Computed values

1. Fe3Pt2Co5 (P4/mmm): SevenNet-l3i5 (machine-learned potential) (remark: without LO-TO splitting) ω_max(Γ) 322 cm^-1
2. Ti4MoGeSi2 (Imm2), -1.2% biaxial strain in the (001) plane: HISS density of states within about 0.2 eV of the Fermi energy 0.397 states/eV per atom, E_strain 2.534 meV per atom, direction-averaged in-plane stress σip (positive for tension) -2.518 GPa
3. CsPF4 (C2): DFT (r2SCAN) electron effective mass m* 1.32 m0
4. Cu8AgAu (P2/m): DFT (PBEsol) Debye temperature from elastic constants 318.6 K
5. Ir5CoNi2 (I4/mmm): MS2 magnetic moment per atom 0.59 μB per atom
6. TiNi3Ge2 (P63/mmc): TM density of states within about 0.4 eV of the Fermi energy 0.710 states/eV per atom
7. ordered PbS0.4Se0.2Te0.4 (I4mm), +1% biaxial strain in the (110) plane: DFT (r2SCAN) electron effective mass m* 0.57 m0
8. W3GaC2 (P63/mmc): DFT (PBEsol) (remark: without LO-TO splitting) ω_max(Γ) 663 cm^-1